Crystal & Space group & Case & Functional & Remark & Result & experiment \\
\hline
SnAlNi$_{2}$Cu$_{3}$Ag & No. 25 & SL with (m, n) = (1, 1) & DFT (PBEsol) & - & mean atomic volume 13 Å³ per atom & - \\
ordered In$_{0.5}$Ga$_{0.5}$S & - & ultrathin sheet, double layer, interlayer rotation 180°, S at the In top site & rVV10 & doubtful & ionization energy 6.5 eV & - \\
CdPb$_{3}$Te$_{2}$Se$_{2}$ & No. 8 & SL with (m, n) = (1, 1) & DFT (PBEsol) & - & hole effective mass m$_{h}$* harmonically averaged over directions 0.162 m₀ & - \\
PbSnSSe & No. 156 & SL with (m, n) = (4, 4) & vdW-DF-cx & - & DOS within ~0.4 eV of E$_{F}$ 0.097 states/eV per atom & - \\
GaCuSeS & No. 24 & SL with (m, n) = (3, 3) & DFT (PBE) & - & hole effective mass m$_{h}$* harmonically averaged over directions 0.182 m₀ & - \\
Ni$_{3}$Pt$_{3}$Mn$_{2}$ & No. 47 & - & r2SCAN meta-GGA & doubtful: it includes the strain energy of another functional's geometry & E$_{f}$ -0.4 eV/atom & - \\
TiVGe2Si2 & F222 & 1 + 1 superlattice & DFT (PBEsol) & - & DOS within ~0.4 eV of E$_{F}$ 0.407 states/eV per atom & - \\
ordered Ta$_{0.5}$Nb$_{0.5}$As$_{0.5}$P$_{0.5}$ & No. 44 & SL with (m, n) = (1, 1) & DFT (PBEsol) & - & average distance d$_{avg}$ from Ta to the 6 nearest atoms 2.564 Å & - \\
Ni$_{2}$PtCoFe$_{2}$Pd$_{2}$ & No. 47 & SL with (m, n) = (2, 2) & DFT (PBE) & - & DOS within ~0.4 eV of E$_{F}$ 0.890 states/eV per atom; DOS spin polarization near E$_{F}$ -57.24 %; maximum local spin moment 3.137 μ_B & - \\
BiCuNiMn$_{2}$Sb & No. 25 & SL with (m, n) = (1, 1) & DFT (PBE) & - & theoretical band-gap energy 0.0 eV & - \\
GaSe & - & ultrathin sheet, double layer, interlayer rotation 180°, Se at the Ga top site & HSE06@PBE & - & theoretical band-gap energy 2.2 eV & - \\
BiSbSeTe$_{2}$ & - & ultrathin sheet & PBE+D3(BJ) & doubtful & electron affinity (EA) 4.3 eV & - \\
ordered In$_{0.5}$Ga$_{0.5}$S$_{0.5}$Se$_{0.5}$ & - & ultrathin sheet, untwisted bilayer, S facing a hollow of the other layer & HSE06@PBE & - & theoretical band-gap energy 1.9 eV & - \\
Bi2Te2S & - & sheet, two layers, turned 180°, Te over S & RPBE+D3 & - & electron affinity (EA) 4.4 eV & - \\
1T-TiSeS & No. 156 & SL with (m, n) = (1, 1) & r2SCAN+D3(BJ) & doubtful & DOS within ~0.4 eV of E$_{F}$ 0.181 states/eV per atom & - \\
ScYO$_{3}$ & No. 156 & SL with (m, n) = (1, 1) & DFT (PBEsol) & - & mean atomic volume 12 Å³ per atom & - \\
Nb$_{5}$TaC$_{6}$ & No. 189 & - & SevenNet-0 (machine-learned potential) & - & elastic modulus C$_{44}$ 104.9 GPa; maximum zone-centre vibrational frequency of the computational cell 635.8 cm^-1; Voigt-Reuss-Hill Poisson ratio ν$_{VRH}$ 0.368; longitudinal acoustic velocity (polycrystalline average) 6.889 km/s; aggregate shear-wave velocity V$_{S}$ 3.146 km/s; Debye temperature Θ$_{D}$ from the average sound velocity 469.4 K & - \\
ordered Mo$_{0.25}$W$_{0.75}$ & No. 166 & - & revPBE & doubtful: it includes the strain energy of another functional's geometry & E$_{f}$ 0.0 eV/atom & - \\
TaSe$_{2}$ & - & ultrathin sheet, bilayer, parallel stacking, Se over Se & PBE+D3(BJ) & - & DOS within ~0.2 eV of E$_{F}$ 0.803 states/eV per atom; interlayer binding energy of the bilayer 0.380 J/m^2 & - \\
rutile NbO$_{2}$ & - & - & DFT (PBEsol) & - & E$_{f}$ -2.6 eV/atom & formation enthalpy = -797 kJ/mol, or -2.75 eV/atom (rutile type) \\
MoTaSe$_{2}$S$_{2}$ & No. 187 & SL with (m, n) = (2, 2) & SCAN & doubtful: it includes the strain energy of another functional's geometry & E$_{f}$ -0.9 eV/atom & - \\
SnGeSi$_{4}$ & No. 119 & SL with (m, n) = (1, 1) & DFT (PBE) & - & E$_{f}$ 0.1 eV/atom & - \\
Sn$_{2}$MgBr$_{6}$ & No. 162 & - & DFT-LDA & - & E$_{f}$ -1.2 eV/atom & - \\
Si$_{6}$GeCSn$_{4}$ & No. 7 & SL with (m, n) = (2, 2) & LAK & - & theoretical band-gap energy 0.0 eV & - \\